thermal ALD of NiAl on Al-terminated NiAl(100) from Ni(iPr-amd)2, then Al(N(CH3)2)3, then H2 (doses: 10 Pa for 2 s then 100 Pa for 10 s then 100 Pa for 10 s, with 5 s purges, iPr-amd: N,N'-diisopropylacetamidinate) was studied in a mean-field microkinetic model on optB88-vdW//rev-vdW-DF2 (worse than guessing on published processes) (remark: this model missed its lab check; the model has no sink for the precursor's carbon, so any that stays limits growth; no growth of NiAl, with solid C favoured; that may be false, as this functional puts deposition too far uphill; not yet steady), where its net per-cycle Al growth at 200 °C equals 0.019 atoms/nm² and its net per-cycle Ni growth at 200 °C equals 0.00 atoms/nm².

Within HSE06-D3(BJ)//r2SCAN+rVV10, the reaction O-H* + O-SiH(NMe2)2* → (O)2SiH(NMe2)* + HNMe2 (later ligand exchange; following O-H* + SiH(NMe2)3 → O-SiH(NMe2)2* + HNMe2; the grafted Si is bonded to one O of the surface) on hydroxylated m-HfO$_{2}$($\bar{1}$11) slab carrying 2.3 terminal OH and 2.3 bridging OH groups per square nanometre (simulation cell of area 1.31 nm²) (remark: r2SCAN+rVV10 missed its lab check on barriers; a higher saddle may lie on the way; other bonds change too) is found to have an E$_{a}$ of 0.96 eV.

Within r2SCAN+rVV10, a rearranged form of amorphous Si3N4 with F and NH, after adsorbing 6.9 HF per nm² (1.16 nm² cell) (remark: a rebuilt layer, which a real surface needn't reach; one patch of a glass that a learned potential made) is found to have a mean net atomic charge (Bader) of added H with 1 N neighbours of 0.43 e and a d(H-N), mean for added H bonded to 1 N of 1.023 Å.

Within HSE06 on r2SCAN geometries, a Ga atom (neighbours O at 1.87, 1.88 and 1.90 Å; nearest metal Ga at 2.99 Å; 3.79 Å from the defect) with the most spin in its sphere at an O vacancy holding one H (charge 0; as H on metal; the missing O was bonded to 3 Ga; nearest metals Ga at 2.0 Å, Ga at 2.1 Å, Ga at 2.1 Å, Ga at 3.0 Å and Ga at 3.2 Å) in amorphous Ga$_{2}$O$_{3}$ (remark: not checked against measurements; a learned potential made the glass; this method's Ga and In couplings were 30 to 70% too small in two measured radicals; the isotropic part lacks core polarization; this form is never the stable one in HSE06) is found to have a ⁶⁹Ga Fermi-contact hyperfine constant of 3562 MHz, a smallest-magnitude principal component of the ⁶⁹Ga HFC tensor of 3480 MHz, a ⁶⁹Ga HFC tensor principal value of intermediate magnitude of 3480 MHz and a largest-magnitude principal value of the ⁶⁹Ga hyperfine tensor of 3725 MHz.

Within LAK on r2SCAN geometries, an O atom (bonded to 2 In, 1 Ga and 1 Zn; 3.56 Å from the defect) at an O vacancy with one H 3.4 Å away (charge -1; as H on metal; the missing O was bonded to 2 In, 1 Ga and 1 Zn; the metals nearest to the vacant site are In at 1.5 Å, In at 1.8 Å, In at 2.6 Å, In at 2.8 Å and Ga at 3.4 Å) in amorphous 2:3:1 indium-gallium-zinc oxide (remark: such values missed their lab check; a learned potential made the glass; metals trap two of the electrons, and in HSE06 such forms are almost never as stable as charge +1) is found to have a ¹⁷O QCC (C_Q) of 3.14 MHz.

Be/Sn co-doped rocksalt AlN with 4.17% Be and 4.17% Sn on the cation sites (zero external stress, random alloy modelled by one Al$_{44}$Be$_{2}$Sn$_{2}$N$_{48}$ SQS) was studied in r2SCAN+rVV10, where its effective coordination number of aluminum equals 5.9, its average bond length of Al equals 2.022 Å, its effective coordination number of tin equals 6.0, its average bond length of Sn equals 2.104 Å, its effective coordination number of beryllium equals 3.1 and its average bond length of Be equals 1.770 Å.

An O atom (bonded to 3 In and 1 Zn; to 2 In and 1 Zn without the defect; 3.25 Å from the defect) at an O vacancy (charge +2; the missing O was bonded to 3 In and 1 Zn; nearest metals Zn at 1.3 Å, In at 2.3 Å, In at 2.4 Å, In at 2.9 Å and Zn at 3.2 Å) in non-crystalline In-Zn oxide of metal composition In:Zn = 5:1 was studied in LAK on r2SCAN geometries (remark: such values missed their lab check; a learned potential made the glass; includes a lasting rearrangement of the glass), where its ¹⁷O QCC (C_Q) equals -3.23 MHz.

CoCp2 adsorbed on bare Ir(111) (coverage 0.98 per nm², intact) was studied in r2SCAN+rVV10 (remark: partly dissociated, with a bond stretched by over 18%), where its Bader charge on the adsorbate (net, positive for electron loss) equals 0.09 e, its ΔΦ$_{ads}$ equals -1.62 eV and its adsorbate spin magnetic moment from Hirshfeld partitioning (absolute value) equals 0.76 μ_B.

Within rev-vdW-DF2, the band of the Si-O stretch of O bonded to Hf and Si (mixed with the Hf-O stretch of O bonded to Hf and Si; one mode per cell) at the reacting site before the step O-HfCl3* + tBuOH → O-HfCl2(OtBu)* + HCl (earlier: HfCl4 binds at O-H and loses Cl as HCl) on OH-terminated α-cristobalite SiO$_{2}$(101) with 4.9 single Si-OH groups per nm² (simulation cell of 1.6 nm²) (remark: not checked against measurements) is found to have an IR intensity per cell with the field normal to the surface of 350 km/mol.

a Ge vacancy near the interface of pseudomorphic Si on Si0.75Ge0.25(001) (in Si$_{0.75}$Ge$_{0.25}$, 2.1 Å from interface 1, bonded to 4 Si atoms) was studied in HSE (remark: one site in one model), where its net spin moment, q = +1 equals 1 μ_B, its shortest Si–Si internuclear distance across the vacancy with defect charge q = +1 equals 3.11 Å and its maximum Hirshfeld spin moment on a single atom (Si), charge state +1 equals 0.46 μ_B.

N$_{2}$ adsorbed at Ru(0001) with 1.9 nm⁻² of pre-adsorbed chd (1.59 nm² cell, chd: 1,3-cyclohexadiene) was studied in rev-vdW-DF2, where its Bader charge on the adsorbate (net) equals -0.34 e, its work-function difference between the surface with and without the adsorbate equals 0.41 eV and its ω$_{max}$ of the adsorbate (harmonic) equals 2057 cm^-1.

polar orthorhombic Hf$_{0.5}$Zr$_{0.5}$O$_{2}$ (space group 29) with cation-site Sr at 3.12% and compensating O vacancies on 1.56% of the O sublattice (film constrained in plane to the (001) net of the polar phase, biaxially strained by -1%, own lowest-energy orientation, alloy modeled by one Zr$_{16}$Hf$_{15}$SrO$_{63}$ SQS) was studied in r2SCAN+rVV10 (remark: not checked against measurements), where its minimum pseudocubic lattice parameter equals 4.996 Å, its intermediate pseudocubic lattice parameter equals 5.120 Å and its longest pseudocubic lattice parameter equals 5.209 Å.

Within harmonic transition-state theory on r2SCAN+rVV10//rev-vdW-DF2, the reaction NH* → H* + N* on Rh(211) precovered with 9.4 NH per nm² (1.07 nm² cell) (remark: the same calculation in rev-vdW-DF2 missed its lab check on clean surfaces' barriers; the slab's lower magnetic state isn't used) is found to have a 200 °C forward rate constant, log10(k/s⁻¹) of 6.8, a 300 °C forward rate constant, log10(k/s⁻¹) of 7.9 and a 400 °C forward rate constant, log10(k/s⁻¹) of 8.6.

Within r²SCAN, a Ge-for-Si substitution complexed with a Ge-for-Si substitution in 4H-SiC (4H polytype, charge 0, on the Si site with 4 C at 1.89 to 1.90 Å, atom: Ge with 4 C at 1.95 to 1.97 Å, part of the defect) is found to have a Ge Bader charge q (ground state) of 1.50 e.

Mg-doped antipolar orthorhombic Pbca Hf$_{0.25}$Zr$_{0.75}$O$_{2}$ with 3.12% Mg on the cation sites and 1.56% charge-compensating O vacancies on the O sites (zero external stress, random alloy modelled by one Zr$_{24}$Hf$_{7}$MgO$_{63}$ SQS) was studied in HSE06 on r2SCAN+rVV10 geometries (remark: not checked against measurements), where its energy referenced to the polar Pca21 structure equals -6.2 meV per formula unit.

Within HSE, an O vacancy near the interface of amorphous HfO2 on amorphous Al2O3 (5.0 Å into the amorphous Al2O3 from interface 1, at a site bonded to 3 Al) (remark: one site in one model; a metastable level; includes a wider rearrangement of the stack; a lower state of another sort isn't counted; not converged with the cell's size; an unsure charge correction; a lower structure may be missing; this method missed its lab check) is found to have a trap energy E$_{T}$ − E$_{V}$ for the +2/+1 transition, with respect to the a-HfO$_{2}$ valence band of 3.84 eV, a CTL (+2/+1) depth below the a-HfO$_{2}$ CBM of 1.72 eV, a trap energy E$_{T}$ − E$_{V}$ for the +2/+1 transition, with respect to the a-Al$_{2}$O$_{3}$ valence band of 3.80 eV and a CTL (+2/+1) depth below the a-Al$_{2}$O$_{3}$ CBM of 1.64 eV.